Calculated properties

1. amorphous-phase InGaZnO4, O atom (neighbours Ga at 1.86 Å (which has 4 O), Zn at 1.98 Å (4 O), Zn at 2.24 Å (4 O), In at 2.25 Å (5 O); 2.43 Å from the defect) at an O vacancy (charge +2; the missing O was bonded to 2 In, 1 Ga and 1 Zn; nearest metals Ga at 2.1 Å, In at 2.4 Å, Zn at 2.6 Å, In at 2.8 Å and Zn at 3.2 Å), broadening = 1 eV, energy calibrated to expt. ZnO peak: r²SCAN with half a core hole (remark: such values missed their lab check; a learned potential made the glass; includes a lasting rearrangement of the glass) O K-edge XANES onset energy at σ = 0.25 Mb 531.88 eV, intensity-weighted mean energy of the O K-edge absorption (528–548 eV) 538.54 eV, energy of the 1st of 3 peaks in the oxygen K-edge X-ray absorption spectrum 534.9 eV, hν at the 2nd of 3 O K-edge absorption maxima 540.8 eV, O K-edge absorption peak energy (3rd of 3 peaks) 544.1 eV
2. amorphous In-Ga-Zn-O (In:Ga:Zn = 4:2:3), O atom (of a hydroxyl; neighbours Zn at 2.09 Å (which has 5 O), In at 2.18 Å (6 O), In at 2.34 Å (6 O); H at 0.994 Å; 0.99 Å from the defect) at interstitial H (charge +1; as a hydroxyl; nearest metals Zn at 2.3 Å, In at 2.6 Å, In at 2.6 Å, Zn at 2.6 Å and In at 3.0 Å), broadening = 1 eV, energy calibrated to expt. ZnO peak: r²SCAN with a full core hole (remark: such values missed their lab check; a learned potential made the glass; the structure isn't a minimum in HSE06; includes a lasting rearrangement of the glass) O K-edge XANES onset energy at σ = 0.25 Mb 533.34 eV, intensity-weighted mean energy of the O K-edge absorption (528–548 eV) 539.30 eV, energy of the 1st of 2 peaks in the oxygen K-edge X-ray absorption spectrum 535.5 eV, hν at the 2nd of 2 O K-edge absorption maxima 538.9 eV
3. amorphous In-Ga-Zn-O (In:Ga:Zn = 10:1:1), hydroxyl's O at interstitial H (charge +1): r²SCAN with a full core hole (remark: such values missed their lab check; a learned potential made the glass; some sites aren't minima in HSE06; some sites include a lasting rearrangement of the glass) arithmetic mean of the oxygen K-edge onsets of 15 sites (defined at 0.25 Mb, 1 eV spectral broadening, energy axis calibrated with the measured ZnO peak) 533.29 eV, onset energy E_onset of the O K absorption edge at 0.25 Mb (smallest of 15 site values, 1 eV broadening, calibrated against the measured ZnO peak) 532.79 eV, maximum O K-edge absorption onset over 15 sites (cross-section threshold 0.25 Mb, 1 eV broadening, calibrated to the measured ZnO peak) 533.74 eV, 1σ dispersion in the onset position of the oxygen K absorption edge over 15 sites 0.29 eV, O K-edge onset for O bonded to 2 In (σ = 0.25 Mb, 1 eV broadening, calibrated to expt. ZnO peak, avg. of 4 sites) 533.18 eV, photon energy at which the O K-edge cross-section first reaches 0.25 Mb, averaged over the 4 sites bonded to 2 In and 1 Zn (1 eV broadening, calibrated to the measured ZnO peak) 533.48 eV
4. amorphous In-Ga-Zn oxide (In:Ga:Zn = 4:1:1), O atom (neighbours Ga at 1.88 Å (which has 4 O), In at 2.22 Å (6 O), Zn at 2.28 Å (5 O), In at 2.35 Å (6 O)), defect-free, quenched sample 3, 1 eV broadening, energy scale calibrated to ZnO's measured peak: LAK with a full core hole on r²SCAN geometries (remark: such values missed their lab check; a learned potential made the glass) O K-edge XANES onset energy at σ = 0.25 Mb 531.73 eV, intensity-weighted mean energy of the O K-edge absorption (528–548 eV) 537.79 eV, energy of the 1st of 3 peaks in the oxygen K-edge X-ray absorption spectrum 533.9 eV, hν at the 2nd of 3 O K-edge absorption maxima 537.0 eV, O K-edge absorption peak energy (3rd of 3 peaks) 542.2 eV
5. amorphous In-Ga-Zn oxide (In:Ga:Zn = 1:1:4), O atom (neighbours Zn at 1.87 Å (which has 4 O), Zn at 1.94 Å (5 O), Zn at 2.03 Å (6 O), Ga at 2.04 Å (5 O)), defect-free, quenched sample 3, 1 eV broadening, energy scale calibrated to ZnO's measured peak: r²SCAN with half a core hole (remark: such values missed their lab check; a learned potential made the glass) O K-edge XANES onset energy at σ = 0.25 Mb 532.15 eV, intensity-weighted mean energy of the O K-edge absorption (528–548 eV) 539.22 eV, energy of the 1st of 4 peaks in the oxygen K-edge X-ray absorption spectrum 534.6 eV, hν at the 2nd of 4 O K-edge absorption maxima 537.7 eV, O K-edge absorption peak energy (3rd of 4 peaks) 540.7 eV, energy of the 4th of 4 peaks in the oxygen K-edge X-ray absorption spectrum 543.4 eV
6. amorphous In-Ga-Zn-O (In:Ga:Zn = 2:1:2), O atom (neighbours Ga at 1.91 Å (which has 5 O), Zn at 1.94 Å (4 O), In at 2.07 Å (6 O)), quenched structure 1, no defects, broadening of 1 eV, energy axis shifted so the ZnO peak matches experiment: r²SCAN with half a core hole (remark: such values missed their lab check; a learned potential made the glass) O K-edge XANES onset energy at σ = 0.25 Mb 531.66 eV, intensity-weighted mean energy of the O K-edge absorption (528–548 eV) 538.95 eV, energy of the 1st of 3 peaks in the oxygen K-edge X-ray absorption spectrum 534.1 eV, hν at the 2nd of 3 O K-edge absorption maxima 537.7 eV, O K-edge absorption peak energy (3rd of 3 peaks) 543.3 eV
7. amorphous indium zinc oxide with an atomic In:Zn ratio of 1:3, O atom (neighbours Zn at 1.89 Å (which has 4 O), Zn at 2.02 Å (4 O), In at 2.10 Å (6 O), Zn at 2.14 Å (4 O)), quenched structure 1, no defects, broadening of 1 eV, energy axis shifted so the ZnO peak matches experiment: r²SCAN with a full core hole (remark: such values missed their lab check; a learned potential made the glass) O K-edge XANES onset energy at σ = 0.25 Mb 532.14 eV, intensity-weighted mean energy of the O K-edge absorption (528–548 eV) 538.58 eV, energy of the 1st of 3 peaks in the oxygen K-edge X-ray absorption spectrum 534.0 eV, hν at the 2nd of 3 O K-edge absorption maxima 537.8 eV, O K-edge absorption peak energy (3rd of 3 peaks) 546.5 eV
8. amorphous-phase In2O3, O atom (neighbours In at 2.07 Å (which has 5 O), In at 2.08 Å (6 O), In at 2.14 Å (6 O)), quenched structure 2, no defects, broadening of 1 eV, energy axis shifted so the ZnO peak matches experiment: r²SCAN with half a core hole (remark: such values missed their lab check; a learned potential made the glass) O K-edge XANES onset energy at σ = 0.25 Mb 531.23 eV, intensity-weighted mean energy of the O K-edge absorption (528–548 eV) 538.31 eV, energy of the 1st of 2 peaks in the oxygen K-edge X-ray absorption spectrum 534.0 eV, hν at the 2nd of 2 O K-edge absorption maxima 538.0 eV
9. amorphous In-Ga-Zn-O (In:Ga:Zn = 2:1:1), O atom (neighbours Zn at 1.98 Å (which has 4 O), In at 2.06 Å (5 O), In at 2.09 Å (6 O)), quenched structure 2, no defects, broadening of 1 eV, energy axis shifted so the ZnO peak matches experiment: r²SCAN with a full core hole (remark: such values missed their lab check; a learned potential made the glass) O K-edge XANES onset energy at σ = 0.25 Mb 531.39 eV, intensity-weighted mean energy of the O K-edge absorption (528–548 eV) 538.06 eV, energy of the 1st of 3 peaks in the oxygen K-edge X-ray absorption spectrum 534.9 eV, hν at the 2nd of 3 O K-edge absorption maxima 537.4 eV, O K-edge absorption peak energy (3rd of 3 peaks) 542.7 eV
10. amorphous In-Ga-Zn-O (In:Ga:Zn = 1:1:2), O atom (neighbours Ga at 1.81 Å (which has 4 O), Zn at 1.93 Å (5 O), Zn at 2.00 Å (4 O)), quenched structure 3, no defects, broadening of 1 eV, energy axis shifted so the ZnO peak matches experiment: r²SCAN with half a core hole (remark: such values missed their lab check; a learned potential made the glass) O K-edge XANES onset energy at σ = 0.25 Mb 532.26 eV, intensity-weighted mean energy of the O K-edge absorption (528–548 eV) 538.70 eV, energy of the 1st of 2 peaks in the oxygen K-edge X-ray absorption spectrum 536.5 eV, hν at the 2nd of 2 O K-edge absorption maxima 541.0 eV
11. amorphous In-Ga-Zn-O (In:Ga:Zn = 3:1:2), O atom (neighbours Zn at 1.89 Å (which has 4 O), Zn at 1.99 Å (5 O), In at 2.15 Å (5 O), In at 2.39 Å (4 O); 3.57 Å from the defect) at an O vacancy (charge 0; the missing O was bonded to 2 In and 1 Ga; nearest metals In at 1.7 Å, In at 1.9 Å, Ga at 2.3 Å, In at 3.3 Å and In at 3.7 Å), broadening = 1 eV, energy calibrated to expt. ZnO peak: r²SCAN with a full core hole (remark: such values missed their lab check; a learned potential made the glass; it may ionize in a larger cell) O K-edge XANES onset energy at σ = 0.25 Mb 531.41 eV, intensity-weighted mean energy of the O K-edge absorption (528–548 eV) 538.54 eV, energy of the 1st of 3 peaks in the oxygen K-edge X-ray absorption spectrum 533.7 eV, hν at the 2nd of 3 O K-edge absorption maxima 538.2 eV, O K-edge absorption peak energy (3rd of 3 peaks) 540.6 eV
12. amorphous In-Ga-Zn-O (In:Ga:Zn = 3:1:1), O atom (of a hydroxyl; neighbours In at 2.12 Å (which has 5 O), In at 2.31 Å (6 O); H at 0.979 Å; 0.98 Å from the defect) at interstitial H (charge +1; as a hydroxyl; nearest metals In at 2.5 Å, Ga at 2.6 Å, In at 2.7 Å, In at 2.7 Å and In at 2.8 Å), broadening = 1 eV, energy calibrated to expt. ZnO peak: r²SCAN with a full core hole (remark: such values missed their lab check; a learned potential made the glass) O K-edge XANES onset energy at σ = 0.25 Mb 532.79 eV, intensity-weighted mean energy of the O K-edge absorption (528–548 eV) 539.00 eV, energy of the 1st of 2 peaks in the oxygen K-edge X-ray absorption spectrum 535.0 eV, hν at the 2nd of 2 O K-edge absorption maxima 538.0 eV